DFT results

Formula & Space group & System & Theory & Remark & Result \\
\hline
YScCu2O4 & P-3m1 & (11-20) surface, 6.7 Å film & DFT (r2SCAN) & - & surface energy 0.99 J/m2 \\
(110)-oriented PdNiCu surface & No. 107 & 5.6 Å thin film & hybrid DFT (HSE06) & doubtful: it includes the strain energy of another functional's geometry & surface energy 1.13 J/m2 \\
SrMgTiPt$_2$ & No. 119 & - & DFT (PBEsol) & - & minimum optical phonon frequency ω$_{min}$ at the Γ point (imaginary modes negative) 96.39 cm⁻¹ \\
Hf3Co2Au3 & P-62m & - & DFT (r2SCAN) & - & formation energy per atom -0.48 eV per atom \\
ScAsTe & - & film with its surfaces parallel to the (010) planes, thickness t ≈ 8 Å (ordered-cell indices), P substitution at the outermost As sites & DFT (PBEsol) & - & electron affinity χ 4.35 eV \\
ordered Hf$_{1.5}$Zr$_{0.5}$CN & No. 12 & neutral V$_{C}$, 32-atom host supercell & DFT (r2SCAN) & - & avg. 1NN radial relaxation around the defect (+ outward, − inward) 0.083 Å; largest host-atom relaxation distance 0.102 Å \\
CrP & - & film with its surfaces parallel to the (100) planes, thickness ~9 Å, Mo replacing the outermost Cr atoms & DFT (LDA) & - & near-Fermi-level density of states (DOS, window half-width ≈ 0.2 eV) 0.918 states/eV per atom \\
Co5Te6 & - & (10-11) film, about 11 Å thick, with S for the outermost Te & N12 & - & near-Fermi-level density of states (DOS, window half-width ≈ 0.2 eV) 0.858 states/eV per atom \\
BaPtAl$_2$ & No. 160 & neutral V$_{Al}$ (site 2 of 2), relative to the pure elements, supercell of 32 atoms & hybrid DFT (HSE06) & doubtful: it includes the strain energy of another functional's geometry & defect formation enthalpy ΔH$_f$ 1.22 eV \\
HfPdGa2 & Pnma & (100) surface, 13.0 Å film & DFT (r2SCAN) & - & surface energy 1.86 J/m2 \\
(11-20)-oriented ordered Hg$_{0.2}$Zn$_{0.8}$Se$_{0.2}$Te$_{0.8}$ surface & No. 160 & 4.3 Å thin film & HISS & - & electron affinity χ 2.99 eV \\
Y$_6$Ge$_3$Se$_2$Te & No. 12 & neutral V$_{Y}$ (next to 3 Ge, 2 Se and 1 Te), 36-atom host supercell & DFT (r2SCAN) & - & avg. 1NN radial relaxation around the defect (+ outward, − inward) -0.018 Å; largest host-atom relaxation distance 0.167 Å \\
AlGaPbBr$_6$ & No. 146 & - & MACE-MPA-0+D3(BJ) (machine-learned potential) & - & stiffness matrix element C44 2.95 GPa; highest Γ-point phonon frequency of the simulation cell 397.2 cm⁻¹; Ga$_2$PbBr$_6$–Al$_2$PbBr$_6$ mixing energy (R3 endmembers as reference) -28.34 meV/atom; Hill-averaged Poisson ratio 0.265 \\
Fe$_3$AuO & No. 63 & - & DFT (r2SCAN) & - & lattice parameter a 2.771 Å; b 10.23 Å; c lattice constant 8.796 Å \\
(110)-oriented TiRh$_4$Al$_5$ surface & No. 123 & 6.3 Å thin film & HISS & - & vacuum work function 4.51 eV \\
Na$_4$NiTeO$_6$ & No. 2 & neutral V$_{Ni}$, 48-atom host supercell & r2SCAN+rVV10 & - & cell spin magnetic moment 6 μ_B; largest on-site spin moment 1.892 μ_B \\
BaSrSnO$_4$ & No. 36 & - & DFT (r2SCAN) & - & V/N 15.7 A^3/atom \\
(001)-oriented ordered ScTa$_{0.5}$Nb$_{0.5}$Ge surface & No. 115 & 14.7 Å thin film & HSEsol & doubtful: it includes the strain energy of another functional's geometry & surface energy 1.18 J/m2 \\
(010)-oriented CaPtSi surface & No. 62 & 4.3 Å thin film & DFT (PBEsol) & - & near-Fermi-level density of states (DOS, window half-width ≈ 0.2 eV) 0.601 states/eV per atom \\
(100)-oriented HfRhNiZn surface & No. 119 & 6.0 Å thin film & DFT (PBEsol) & - & vacuum work function 4.22 eV \\
Sc$_5$RhPd$_4$ & No. 123 & - & SevenNet-0 (machine-learned potential) & - & minimum optical phonon frequency ω$_{min}$ at the Γ point (imaginary modes negative) 31.80 cm⁻¹ \\
MgYNiCu & No. 216 & In$_{Mg}$, 1/8 substitution & hybrid DFT (HSE06) & - & near-Fermi-level density of states (DOS, window half-width ≈ 0.4 eV) 0.540 states/eV per atom \\
(100)-oriented LaNiAs$_2$ surface & No. 129 & 5.9 Å thin film & HSE12 & - & vacuum work function 3.63 eV \\
(11-20)-oriented ScInAl surface & No. 187 & 7.0 Å thin film & DFT (r2SCAN) & doubtful & near-Fermi-level density of states (DOS, window half-width ≈ 0.2 eV) 0.667 states/eV per atom \\